{"compound": "C40 TaGe2", "method": "HSE06 hybrid DFT", "calculated bandgap [eV]": 0.00, "measured": "band gap = 0 eV (C40, a metal, no gap)"}
{"compound": "orthorhombic Hf2TiMo9", "space_group": "#71", "method": "HSE06 hybrid DFT", "calculated bandgap [eV]": 0.00}
{"compound": "SrPtSb", "space_group": "P-6m2", "method": "r2SCAN meta-GGA", "calculated bandgap [eV]": 0.00}
{"compound": "USiS", "space_group": "P4/nmm", "system": "(100) surface, 7.4 Å film", "method": "DFT (PBEsol)", "calculated bandgap [eV]": 0.00}
{"compound": "monoclinic Li3AlGa2O6", "space_group": "#12", "method": "evGW0@r2SCAN", "calculated bandgap [eV]": 7.45}
{"compound": "cubic BaMg3(1 1 0) surface", "space_group": "#225", "system": "5.5 Å thick layer", "method": "HSE06 hybrid DFT", "calculated bandgap [eV]": 0.00}
{"compound": "hexagonal VMo2CrN4(11-20) surface", "space_group": "#187", "system": "5.5 Å thick layer", "method": "mBEEF", "calculated bandgap [eV]": 0.00}
{"compound": "Sr4HgPb2", "space_group": "R-3m", "system": "(0001) surface, 9.2 Å film", "method": "HSE06 hybrid DFT", "calculated bandgap [eV]": 0.45}
{"compound": "trigonal Ta2C(10-11) surface", "space_group": "#162", "system": "10.1 Å thick layer", "method": "HSE06 hybrid DFT", "calculated bandgap [eV]": 0.00, "measured": "bulk Ta2C (hexagonal L'3 type, P63/mmc): band gap = 0 eV (a metal, no gap)"}
{"compound": "MgInSnBi", "system": "(110) thin film, film thickness ~7 Å, plane indexed on the ordered lattice, Pb replacing the outermost In atoms", "method": "HSE03", "calculated bandgap [eV]": 0.00}
{"compound": "monoclinic ordered Mg0.4Zn0.6S0.8Se0.2(0 1 0) surface", "space_group": "#8", "system": "5.9 Å thick layer", "method": "HSE06 hybrid DFT", "calculated bandgap [eV]": 3.68}
{"compound": "monoclinic BaCdCu4O6", "space_group": "#12", "method": "PBEsol+D3(BJ)", "calculated bandgap [eV]": 0.00}
{"compound": "tetragonal YZnSbO(1 0 0) surface", "space_group": "#129", "system": "8.1 Å thick layer", "method": "HSE06 hybrid DFT", "calculated bandgap [eV]": 1.03}
{"compound": "orthorhombic LaYAl2O6", "space_group": "#44", "method": "HSE06@PBE", "calculated bandgap [eV]": 6.00}
{"compound": "monoclinic K2VBr6(0 0 1) surface", "space_group": "#12", "system": "5.9 Å thick layer", "method": "DFT (PBEsol)", "calculated bandgap [eV]": 0.00}
{"compound": "BaSrTiRuO6", "space_group": "F-43m", "method": "HSE06 hybrid DFT", "calculated bandgap [eV]": 0.00}